Compound  Symmetry  Method  Result
Sr2Rh3PdAs4  P-4m2  DFT (r2SCAN)  bandwidth of hyperbolic dispersion 0.00 eV; average interband ε₂ between 800 and 2500 nm 33
Cs2TiBr4Cl2  C2/m  r²SCAN+rVV10  Cl 3p-band center vs. VBM (occupied states) -2.02 eV
CrUS3  Pnma  DFT (r2SCAN)  magnetization 0.71 T; spin polarization P at the Fermi energy 100 %
Ba4CaNb3O12  Im-3m  DFT (r2SCAN)  Nb quadrupolar asymmetry parameter ηQ 0.00; Nb quadrupolar coupling magnitude 164 MHz; Nb NQR frequency ν_NQR (highest line) 27.4 MHz